formula & symmetry & system & functional & remark & highest-frequency Γ mode without LO–TO splitting [cm⁻¹] \\
\hline
LaCuSnS3 & P21/m & - & GGA-PBEsol & without LO-TO splitting & 289 \\
NaRb2TlCl6 & R-3 & - & HSE & without LO-TO splitting & 268 \\
Ti$_{2}$PdNiZn$_{2}$In$_{2}$ & P-4m2 & - & r²SCAN & without LO-TO splitting & 254 \\
ZrTaW$_{2}$Ge$_{2}$ & P4mm & - & GGA-PBEsol & without LO-TO splitting & 266 \\
BiInSb$_{2}$S$_{6}$ & Cm & pressure: 4 GPa & PET-OMat-S+D3(BJ) (machine-learned potential) & without LO-TO splitting & 305 \\
BeHg6Te7 & R3m & - & PET-OMAD-S (machine-learned potential) & without LO-TO splitting & 465 \\
CsMgBeCl5 & P1 & - & GGA-PBEsol & without LO-TO splitting & 634 \\
AlNbPt$_{2}$ & P4/mmm & - & DFT-LDA & without LO-TO splitting & 335 \\
Al$_{4}$Se$_{3}$STe$_{2}$ & C2 & - & GGA-PBEsol & doubtful: this method may have relaxed the cell to another structure than the given one; without LO-TO splitting & 374 \\
ScZrIr2 & P4/mmm & - & GGA-PBEsol & without LO-TO splitting & 293 \\
TlMgAlI2Br4 & C2 & - & r²SCAN & without LO-TO splitting & 307 \\
ScYO3 & P21/m & - & GGA-PBEsol & without LO-TO splitting & 653 \\
SrMgSb & I4/mmm & in the CaMgSb lattice & HSE & without LO-TO splitting & 261 \\
YCuSnSe$_{2}$S & Cc & biaxial ε$_{∥}$ = +1.2%, (100) plane & r²SCAN & without LO-TO splitting & 269 \\
Rb2NaInI4 & P2/m & - & GGA-PBEsol & without LO-TO splitting & 115 \\
Co$_{2}$GaBiO$_{6}$ & R3 & - & GGA-PBEsol & not the ground state; without LO-TO splitting & 575 \\
Ge₄SSeTe₂ & No. 160 & - & PET-MAD-S 1.6 (machine-learned potential) & without LO-TO splitting & 243 \\
MgZn$_{2}$F$_{6}$ & P-31m & - & r²SCAN+D4 & without LO-TO splitting & 487 \\
Si$_{3}$H$_{12}$GaN & R3m & - & HSE06+D3 & without LO-TO splitting & 2285 \\
BaPdTe$_{2}$ & I-4m2 & - & WC & without LO-TO splitting & 186 \\
NiSnF6 & R-3 & - & GGA-PBEsol & without LO-TO splitting & 575 \\
Hf$_{2}$Al & P6$_{3}$/mmc & - & GGA-PBEsol & without LO-TO splitting & 306 \\
MgBi$_{2}$HfO$_{6}$ & R3 & +1.5% [11-20]/[0001] shear strain & HSE & without LO-TO splitting & 703 \\
Li$_{2}$HgBr$_{2}$I$_{2}$ & P1 & - & HSE & without LO-TO splitting & 331 \\